{"compound": "gas-phase ligand exchange Ru(dmpd)2 + AlH3 → RuH(dmpd) + AlH2(dmpd)", "system": "dmpd: 2,4-dimethylpentadienyl", "method": "ωB97M-V on a saddle from the learned potential OrbMol-v2", "remark": "not checked against measurements; DFT didn't confirm this saddle", "electronic energy of the transition structure in step 2 of the 2-step singlet mechanism referenced to the isolated reactants [kJ mol⁻¹]": -78.8}
{"compound": "gas-phase reaction HfH2 → HfH + H", "method": "r²SCAN-D4//PBE0-D3(BJ)", "remark": "not checked against measurements; spin-orbit coupling is treated only roughly", "bond strength as the dissociation enthalpy at T = 298 K [kJ mol⁻¹]": 301.8}
{"compound": "unsupported (010) nanosheet comprising 4 cationic layers of orthorhombic Pca21-Hf0.5Zr0.5O2", "system": "polar axis c, Hf and Zr in alternate planes, with 2 H2O taken up on each face per 27 Å² cell", "method": "r²SCAN on r²SCAN+rVV10 geometries", "remark": "not checked against measurements", "E_rel w.r.t. monoclinic P21/c bulk and H2O(g) at 0 K [meV per cation]": -3.3, "relative energy of the parent bulk polymorph, referenced to bulk monoclinic P21/c [meV per cation]": 54.6}
{"compound": "pristine TiN(100)", "system": "MoF6 adsorbed on a full inhibitor layer of butanethiol (bound by BuSH → C4H9S* + ½ H2; 5.6 per nm²), 1.78 nm² cell", "method": "rev-vdW-DF2//r²SCAN+rVV10", "remark": "not checked against measurements; its electronic state is in doubt; the adsorbed precursor is ionized, so this holds only at about one per cell; the reference layer relaxed to a lower form", "molecular adsorption energy (negative if bound) [eV]": -0.74}
{"compound": "bixbyite In2O3", "space_group": "Ia-3", "system": "interstitial Zn, charge +2, no free-carrier scattering, 1e20 defects/cm³", "method": "r²SCAN + T-matrix and Boltzmann transport", "remark": "this method missed its lab check on dopants that give free carriers; the defect's scattering is probably a little low", "phonon thermal conductivity degradation (T = 300 K) [%]": 34, "excess thermal resistivity at 300 K [m K/kW]": 38}
{"compound": "VOCl3 + BH3 → VH(O)Cl2 + BH2Cl (gas-phase ligand exchange)", "method": "transition-state theory with Eckart tunneling on ωB97M-V//ωB97X-D3(BJ)", "remark": "not checked against measurements; overstated, as the saddle lies below the reactants", "log10 of the per-collision reaction probability at 100 °C in the high-pressure limit": -3.6, "log10 of the per-collision reaction probability at 200 °C in the high-pressure limit": -3.8, "log10 of the per-collision reaction probability at 300 °C in the high-pressure limit": -3.9, "log10 of the per-collision reaction probability at 400 °C in the high-pressure limit": -4.0}
{"compound": "amorphous In-Ga-Zn-O (In:Ga:Zn = 1:3:6)", "system": "O atom (bonded to 2 Ga and 2 Zn at 1.88 to 2.05 Å), defect-free, quenched sample 4", "method": "DFT-r2SCAN", "remark": "such values missed their lab check; a learned potential made the glass", "C_Q(¹⁷O) [MHz]": 2.53, "asymmetry ηQ of the quadrupole coupling tensor": 0.69}
{"compound": "Si2Cl6(ads) on clean W(110)", "system": "coverage 0.88 per nm², intact", "method": "vdW-DF2", "remark": "the same calculation in r2SCAN+rVV10 missed its lab check; at best metastable, as a reacted form is lower in r2SCAN+rVV10", "binding energy to the surface (negative if bound) [eV]": -0.47}
{"compound": "methylated amorphous SiO2 (a model of SiOCH), with 2.8 Si-CH3 and 1.4 OH per nm², carrying the product of O-H* + Ru(PhEt)(Et-chd) → O-Ru(PhEt)(Et-chd·H)*", "system": "reaction Ru(PhEt)(Et-chd·H)* + H2 → RuH(PhEt)* + Et-chd·H2, 1.45 nm² cell", "method": "rev-vdW-DF2//r²SCAN+rVV10", "remark": "not checked against measurements; a higher saddle may lie on the way; a lower path may exist; an unconfirmed saddle; its electronic state is in doubt; one patch of a glass that a learned potential made; the slab may have a lower form", "ΔE‡ (from the adsorbed state) [eV]": 1.41, "apparent activation energy relative to the separated reactants [eV]": 1.34}
{"compound": "gas-phase conversion of SiCl4 to SiH3SiCl3 via silylation by Si2H6 with release of SiH3Cl", "method": "ωB97X-D3(BJ)", "ΔrS(298 K, 1 bar) [J/(mol K)]": 18.6, "ZPE contribution to the enthalpy of reaction [kJ mol⁻¹]": 1.9}
{"compound": "germanium–iodine neutral-atom pair in isolation", "system": "lowest electronic state found, classical scattering by the repulsive part of the potential, by centre-of-mass energy", "method": "scalar-relativistic ωB97M-V", "remark": "not checked against measurements", "MTCS at 100 eV [Å²]": 4.88, "MTCS at 300 eV [Å²]": 3.04, "MTCS at 1000 eV [Å²]": 1.70, "MTCS at 3000 eV [Å²]": 0.884}
{"compound": "the gas-phase reaction NbBr2 → NbBr + Br", "method": "PBE0-D3(BJ)", "remark": "not checked against measurements", "bond strength as the dissociation enthalpy at T = 298 K [kJ mol⁻¹]": 417.6, "ΔS_rxn at 298 K and 1 bar [J/(mol K)]": 117}
{"compound": "amorphous InGaZnO4 cooled from the melt at 270 K/ps", "system": "O atom (bonded to 2 In and 2 Ga; 3.01 Å from the defect) at an O vacancy (charge 0; the missing O was bonded to 1 In, 1 Ga and 2 Zn; nearest metals Zn at 1.7 Å, Zn at 1.7 Å, Ga at 1.7 Å, In at 2.4 Å and In at 3.4 Å)", "method": "HSE06 on r²SCAN geometries", "remark": "such values missed their lab check; a learned potential made the glass; includes a lasting rearrangement of the glass", "C_Q(¹⁷O) [MHz]": 2.17}
{"compound": "cristobalite-like germanium(IV) selenide", "space_group": "I-42d", "system": "Sb-for-Se substitution (Sb_Se)", "method": "DFT-HSE06", "remark": "the host's gap may be too narrow; not checked against measurements", "(+/0) CTL above the VBM [eV]": 0.83, "(+/0) CTL below the CBM [eV]": 1.64, "(0/-) CTL above the VBM [eV]": 1.68, "(0/-) CTL below the CBM [eV]": 0.79}
{"compound": "gaseous Zr(OH)3", "system": "name: trihydroxozirconium", "method": "binary-encounter-Bethe (BEB) theory on Hartree-Fock orbitals with an ωB97M-V threshold", "remark": "not checked against measurements; Hartree-Fock's electronic state may differ from DFT's", "ionization rate constant Kiz for Maxwellian electrons at Te = 2 eV [m³/s]": 7.7e-16, "ionization rate constant Kiz for Maxwellian electrons at Te = 3 eV [m³/s]": 3.5e-15, "ionization rate constant Kiz for Maxwellian electrons at Te = 5 eV [m³/s]": 1.6e-14, "ionization rate constant Kiz for Maxwellian electrons at Te = 10 eV [m³/s]": 7e-14}
{"compound": "H_i in a-In-Ga-Zn-O (In:Ga:Zn = 2:1:3)", "system": "162-atom sample no. 2, Fermi level at the conduction band minimum, against ½H2", "method": "HSE06 (relaxed in HSE06)", "remark": "a learned potential made the glass; not checked against measurements; includes a lasting rearrangement of the glass", "energy of formation at the most favourable site as a hydroxyl group with two neighbouring trapped electrons (charge -1) [eV]": 0.03}
{"compound": "the gas-phase reaction AlMe(NH2)2 → Al(NH2)2 + Me", "method": "PBE0-D3(BJ)", "Al-C bond length to the leaving ligand in the reactant [Å]": 1.948, "total bond order to the leaving ligand (Wiberg-Mayer analysis)": 0.82, "relaxed force constant of the bond that breaks [N/m]": 236, "Bader fragment charge of the leaving ligand before dissociation [e]": -0.76, "electronic dissociation energy to unrelaxed fragments [kJ mol⁻¹]": 394}
{"compound": "gaseous InCl3(OH2)", "system": "name: aquatrichloroindium", "method": "B2GP-PLYP-D3(BJ)//ωB97X-D3(BJ)", "remark": "not checked against measurements", "vertical IE [eV]": 11.36, "adiabatic ionization energy [eV]": 10.30, "EA (vertical) [eV]": 0.58, "adiabatic electron affinity for forming the anion as weakly bound fragments [eV]": 2.02, "anion vertical detachment energy (anion consists of loosely bound fragments) [eV]": 3.85}
{"compound": "(111) surface of germanium with every outermost atom terminated by a single chlorine atom", "system": "etch step (*Ge)3GeCl + HF(g) → (*Ge)3GeF + HCl(g) (HF replacing Cl), 1.25 nm² cell", "method": "r²SCAN+rVV10", "ΔZPE‡ (relative to the adsorbed state) [eV]": -0.08, "zero-point correction to the barrier measured from the separated reactants [eV]": -0.05, "ΔE_ZPE of adsorption into the pre-reaction state [eV]": 0.03, "ΔE_ZPE (separated reactants → separated products) [eV]": -0.04}
{"compound": "single F-for-Ta substitution 0.6 Å deep in the N-terminated ε-TaN(10-11) slab", "system": "F relaxes off the site", "method": "rev-vdW-DF2", "remark": "metastable, as the impurity lies over 1 eV lower away from the site", "height of the fluorine atom over the uppermost atoms of the pristine surface [Å]": 0.51, "F offset from the lattice site [Å]": 2.21, "nearest-neighbor F–Ta distance [Å]": 1.93, "Bader charge of the fluorine atom [e]": -0.67, "largest atomic displacement in the host lattice [Å]": 0.22}
{"compound": "amorphous Al2O3 with 7.2 OH per nm²", "system": "MoO2Cl2 adsorbed on a full inhibitor layer of bis(dimethylamino)dimethylsilane (bound by SiMe2(NMe2)2 + H* → SiC4H12N* + C2H7N; 1.8 per nm²), 1.11 nm² cell, gas at 10 Pa", "method": "transition-state theory on HSE06-D3(BJ)//r²SCAN+rVV10", "remark": "not checked against measurements; one patch of a glass that a learned potential made; the slab has a lower form; with estimated vibrations", "log10 of the equilibrium fractional coverage of the molecular (non-dissociated) precursor state at 400 °C, ignoring its reactions": -1.4}
{"compound": "reaction cyclo[C(CH2CH3)CH(O)CHCHCHCH]* → PhEt* + O* on Ru(10-15)", "system": "PhEt: ethylbenzene", "method": "r²SCAN+rVV10//rev-vdW-DF2", "remark": "not checked against measurements", "reaction energy for separately adsorbed reactants and products [eV]": -1.53}
{"compound": "gas-phase dissociative ionization e⁻ + InH(OEt) → In(OEt)⁺ + H + 2 e⁻", "method": "CCSD(T)//ωB97X-D3(BJ)", "remark": "not checked against measurements", "thermochemical onset at 0 K [eV]": 9.17}
{"compound": "deprotonation of [Ga(CH3N5)(OH)(H2O)4]²⁺ in water to give [Ga(CH3N5)(OH)2(H2O)3]⁺ and H⁺", "system": "ligand, in any protonation state: 5-aminotetrazolate", "method": "r²SCAN-D4/SMD//B3LYP-D4 with no outer waters and a literature proton hydration energy", "remark": "the same calculation in ωB97M-V/SMD missed its lab check; the method's mean absolute error on like measurements is 4.0 log units", "acid dissociation exponent at 25 °C": 2.5}